Relaxed structures from a DFT study of Ag at the coincidence interface of Mo(110) with two sheets of graphene

They can include metastable forms and reference structures, such as a clean host or a free molecule. Learned potentials proposed many of the starting structures, and made any amorphous part.

A slab (C88Mo96), relaxed in r2SCAN+rVV10 with the first 60 atoms held:
184
Lattice="1.8149 10.2666 0 -9.9819 5.1333 0 0 0 30.06" pbc="T T F"
C -5.473 10.73 9.573
C -4.086 11.024 9.614
C -4.894 8.398 9.722
C -5.863 9.403 9.737
C -6.438 11.729 9.739
C -3.52 8.694 9.757
C -3.122 10.023 9.778
C -3.699 12.345 9.825
C -6.036 13.057 9.795
C -4.665 13.352 9.801
C -5.284 7.086 10
C -2.564 7.698 10.038
C -6.088 4.4 10.061
C -4.325 6.07 10.112
C -2.96 6.374 10.145
C -7.204 9.109 10.107
C -1.772 10.313 10.148
C -7.791 11.437 10.077
C -6.99 14.052 10.092
C -4.173 2.376 10.19
C -4.732 4.732 10.185
C -8.411 5.111 10.191
C -7.046 5.419 10.156
C -6.639 6.76 10.165
C 1.209 7.289 10.248
C -1.184 7.99 10.241
C -8.188 10.099 10.226
C -3.769 3.719 10.337
C -2.386 4.034 10.342
C 0.403 4.657 10.347
C -1.989 5.363 10.343
C -0.193 6.996 10.321
C -8.987 7.451 10.337
C -7.604 7.77 10.289
C -0.783 9.33 10.274
C -1.373 11.651 10.318
C -8.371 13.76 10.276
C -1.795 1.696 10.385
C 0.005 3.324 10.447
C -0.593 5.658 10.414
C -9.383 6.122 10.379
C 0.618 9.624 10.358
C -0.797 0.695 10.466
C -1.396 3.029 10.454
Mo -7.962 4.524 12.526
Mo -5.227 4.489 12.514
Mo -3.43 7.044 12.519
Mo -6.158 7.075 12.505
Mo -7.042 9.609 12.515
Mo -7.939 12.18 12.54
Mo -2.529 12.222 12.537
Mo -1.604 1.899 12.626
Mo -2.489 4.467 12.597
Mo 0.206 4.518 12.61
Mo -8.897 7.095 12.6
Mo -0.707 7.073 12.592
Mo -4.327 9.641 12.594
Mo -1.64 9.649 12.56
Mo 1.114 9.608 12.603
Mo -5.235 12.199 12.588
C -4.552 9.534 6.516
C -4.148 10.866 6.489
C -6.505 11.565 6.535
C -5.129 11.873 6.507
C -3.573 8.529 6.597
C -2.199 8.836 6.623
C -5.927 9.228 6.597
C -6.907 10.235 6.604
C -1.797 10.166 6.641
C -2.775 11.173 6.592
C -7.482 12.571 6.62
C -4.728 13.199 6.628
C -4.191 2.23 6.732
C -5.171 3.236 6.735
C -7.521 3.937 6.724
C 1.128 7.13 6.697
C -3.974 7.204 6.729
C -1.223 7.83 6.715
C 0.15 8.137 6.716
C -7.08 13.899 6.704
C -4.771 4.562 6.848
C -7.121 5.262 6.846
C -5.748 5.57 6.846
C 0.728 5.803 6.788
C -2.997 6.2 6.837
C -1.624 6.504 6.818
C -5.346 6.899 6.785
C -6.325 7.905 6.753
C 0.552 9.465 6.764
C -8.274 9.931 6.774
C -0.428 10.471 6.775
C -8.057 14.903 6.814
C -1.843 1.529 6.904
C -2.824 2.535 6.893
C -3.399 4.871 6.908
C -0.644 5.5 6.892
C -9.471 5.962 6.933
C -8.097 6.269 6.922
C -7.694 7.6 6.888
C -8.673 8.606 6.913
C -0.469 1.835 6.987
C -0.065 3.166 7.004
C -2.421 3.864 6.965
C -1.046 4.172 6.988
Mo -6.164 3.215 14.707
Mo -3.447 3.212 14.74
Mo -7.05 5.778 14.7
Mo -4.333 5.789 14.698
Mo -2.513 8.336 14.732
Mo 0.204 8.344 14.741
Mo -7.935 8.356 14.732
Mo -5.224 8.352 14.702
Mo -8.848 10.924 14.735
Mo -6.142 10.929 14.714
Mo -3.435 10.903 14.724
Mo -0.723 10.903 14.747
Mo -7.06 13.487 14.734
Mo -0.7 3.216 14.78
Mo -9.772 5.779 14.768
Mo -1.611 5.782 14.76
Mo -1.616 1.932 16.972
Mo -7.956 4.495 16.957
Mo -5.245 4.503 16.955
Mo -2.526 4.503 16.963
Mo 0.214 4.498 16.969
Mo -8.859 7.061 16.963
Mo -6.141 7.063 16.954
Mo -3.431 7.069 16.955
Mo -0.698 7.061 16.969
Mo -7.048 9.631 16.96
Mo -4.334 9.632 16.953
Mo -1.614 9.628 16.967
Mo 1.109 9.633 16.971
Mo -7.957 12.2 16.964
Mo -5.238 12.198 16.954
Mo -2.525 12.2 16.964
Mo -6.149 3.218 19.192
Mo -3.429 3.216 19.193
Mo -0.702 3.215 19.19
Mo -9.775 5.782 19.191
Mo -7.053 5.782 19.191
Mo -4.333 5.782 19.191
Mo -1.611 5.781 19.19
Mo -7.957 8.348 19.193
Mo -5.238 8.346 19.191
Mo -2.519 8.349 19.189
Mo 0.205 8.348 19.196
Mo -8.866 10.914 19.196
Mo -6.144 10.914 19.19
Mo -3.428 10.916 19.191
Mo -0.706 10.916 19.197
Mo -7.052 13.481 19.19
Mo -1.61 1.931 21.426
Mo -7.961 4.5 21.426
Mo -5.24 4.499 21.425
Mo -2.517 4.497 21.426
Mo 0.205 4.499 21.425
Mo -8.869 7.066 21.426
Mo -6.145 7.065 21.425
Mo -3.425 7.063 21.425
Mo -0.703 7.066 21.427
Mo -7.053 9.63 21.425
Mo -4.331 9.632 21.424
Mo -1.61 9.633 21.427
Mo 1.114 9.631 21.427
Mo -7.961 12.197 21.427
Mo -5.24 12.199 21.424
Mo -2.519 12.2 21.426
Mo -6.147 3.216 23.556
Mo -3.425 3.216 23.554
Mo -0.702 3.215 23.555
Mo -9.777 5.782 23.554
Mo -7.055 5.781 23.554
Mo -4.331 5.783 23.555
Mo -1.61 5.782 23.554
Mo -7.961 8.347 23.554
Mo -5.238 8.348 23.555
Mo -2.518 8.35 23.555
Mo 0.205 8.348 23.555
Mo -8.868 10.914 23.553
Mo -6.145 10.915 23.555
Mo -3.426 10.916 23.555
Mo -0.702 10.916 23.554
Mo -7.053 13.48 23.555

A slab (AgC88Mo96, net moment 0.9 μB), relaxed in r2SCAN+rVV10 with the first 60 atoms held:
185
Lattice="1.8149 10.2666 0 -9.9819 5.1333 0 0 0 30.06" pbc="T T F"
C -5.473 10.73 9.573
C -4.086 11.024 9.614
C -4.894 8.398 9.722
C -5.863 9.403 9.737
C -6.438 11.729 9.739
C -3.52 8.694 9.757
C -3.122 10.023 9.778
C -3.699 12.345 9.825
C -6.036 13.057 9.795
C -4.665 13.352 9.801
C -5.284 7.086 10
C -2.564 7.698 10.038
C -6.088 4.4 10.061
C -4.325 6.07 10.112
C -2.96 6.374 10.145
C -7.204 9.109 10.107
C -1.772 10.313 10.148
C -7.791 11.437 10.077
C -6.99 14.052 10.092
C -4.173 2.376 10.19
C -4.732 4.732 10.185
C -8.411 5.111 10.191
C -7.046 5.419 10.156
C -6.639 6.76 10.165
C 1.209 7.289 10.248
C -1.184 7.99 10.241
C -8.188 10.099 10.226
C -3.769 3.719 10.337
C -2.386 4.034 10.342
C 0.403 4.657 10.347
C -1.989 5.363 10.343
C -0.193 6.996 10.321
C -8.987 7.451 10.337
C -7.604 7.77 10.289
C -0.783 9.33 10.274
C -1.373 11.651 10.318
C -8.371 13.76 10.276
C -1.795 1.696 10.385
C 0.005 3.324 10.447
C -0.593 5.658 10.414
C -9.383 6.122 10.379
C 0.618 9.624 10.358
C -0.797 0.695 10.466
C -1.396 3.029 10.454
Mo -7.962 4.524 12.526
Mo -5.227 4.489 12.514
Mo -3.43 7.044 12.519
Mo -6.158 7.075 12.505
Mo -7.042 9.609 12.515
Mo -7.939 12.18 12.54
Mo -2.529 12.222 12.537
Mo -1.604 1.899 12.626
Mo -2.489 4.467 12.597
Mo 0.206 4.518 12.61
Mo -8.897 7.095 12.6
Mo -0.707 7.073 12.592
Mo -4.327 9.641 12.594
Mo -1.64 9.649 12.56
Mo 1.114 9.608 12.603
Mo -5.235 12.199 12.588
Ag -5.418 10.736 3.887
C -4.43 9.813 6.486
C -3.057 10.125 6.547
C -5.416 10.825 6.453
C -5.01 12.16 6.54
C -4.836 8.486 6.588
C -2.081 9.118 6.621
C -6.795 10.516 6.558
C -7.769 11.524 6.623
C -2.657 11.454 6.642
C -3.638 12.46 6.642
C -7.365 12.854 6.637
C -5.991 13.161 6.632
C 0.844 6.084 6.742
C -0.135 7.09 6.74
C -3.857 7.484 6.684
C -2.484 7.789 6.673
C -6.209 8.184 6.691
C 0.268 8.419 6.724
C -7.19 9.19 6.689
C -0.71 9.425 6.718
C -8.341 13.858 6.74
C -5.054 3.517 6.794
C -7.405 4.218 6.769
C -6.033 4.524 6.813
C -5.631 5.853 6.838
C -4.258 6.16 6.819
C -1.507 6.785 6.777
C -6.608 6.861 6.825
C -0.311 10.752 6.828
C -1.292 11.757 6.817
C -0.753 0.789 6.928
C -2.706 2.817 6.942
C -3.685 3.823 6.909
C 0.444 4.759 6.864
C -8.382 5.223 6.868
C -3.282 5.154 6.906
C -1.908 5.46 6.9
C -7.98 6.553 6.909
C -8.557 8.887 6.856
C -7.941 15.184 6.856
C -0.351 2.118 7.001
C -1.332 3.124 7.008
C -0.928 4.455 6.96
C -8.958 7.559 6.955
Mo -6.163 3.215 14.708
Mo -3.447 3.212 14.74
Mo -7.05 5.778 14.701
Mo -4.333 5.789 14.698
Mo -2.513 8.336 14.733
Mo 0.204 8.344 14.741
Mo -7.935 8.355 14.732
Mo -5.224 8.352 14.702
Mo -8.848 10.924 14.735
Mo -6.143 10.929 14.714
Mo -3.435 10.903 14.724
Mo -0.723 10.904 14.747
Mo -7.059 13.487 14.734
Mo -0.7 3.216 14.78
Mo -9.772 5.78 14.768
Mo -1.61 5.783 14.761
Mo -1.616 1.932 16.972
Mo -7.956 4.495 16.957
Mo -5.245 4.502 16.955
Mo -2.526 4.503 16.963
Mo 0.214 4.498 16.97
Mo -8.859 7.061 16.963
Mo -6.141 7.063 16.954
Mo -3.431 7.068 16.955
Mo -0.698 7.061 16.969
Mo -7.048 9.631 16.96
Mo -4.335 9.632 16.953
Mo -1.614 9.628 16.967
Mo 1.109 9.633 16.971
Mo -7.958 12.2 16.964
Mo -5.238 12.198 16.955
Mo -2.525 12.2 16.964
Mo -6.149 3.218 19.192
Mo -3.429 3.216 19.193
Mo -0.702 3.215 19.19
Mo -9.775 5.781 19.191
Mo -7.053 5.782 19.192
Mo -4.333 5.782 19.191
Mo -1.611 5.781 19.19
Mo -7.957 8.348 19.193
Mo -5.238 8.346 19.191
Mo -2.519 8.349 19.189
Mo 0.205 8.348 19.196
Mo -8.866 10.914 19.196
Mo -6.144 10.914 19.19
Mo -3.428 10.916 19.191
Mo -0.706 10.916 19.198
Mo -7.052 13.481 19.19
Mo -1.61 1.931 21.426
Mo -7.961 4.5 21.426
Mo -5.241 4.498 21.426
Mo -2.517 4.497 21.426
Mo 0.205 4.499 21.426
Mo -8.869 7.066 21.427
Mo -6.146 7.065 21.425
Mo -3.425 7.063 21.425
Mo -0.703 7.066 21.427
Mo -7.053 9.629 21.425
Mo -4.331 9.631 21.425
Mo -1.61 9.633 21.427
Mo 1.113 9.631 21.428
Mo -7.961 12.197 21.427
Mo -5.24 12.199 21.425
Mo -2.519 12.2 21.426
Mo -6.148 3.216 23.556
Mo -3.425 3.216 23.554
Mo -0.702 3.215 23.555
Mo -9.777 5.782 23.555
Mo -7.055 5.78 23.555
Mo -4.331 5.783 23.555
Mo -1.61 5.782 23.554
Mo -7.961 8.347 23.554
Mo -5.239 8.348 23.556
Mo -2.519 8.349 23.555
Mo 0.205 8.348 23.554
Mo -8.868 10.914 23.554
Mo -6.145 10.914 23.555
Mo -3.426 10.916 23.555
Mo -0.703 10.916 23.554
Mo -7.053 13.481 23.556
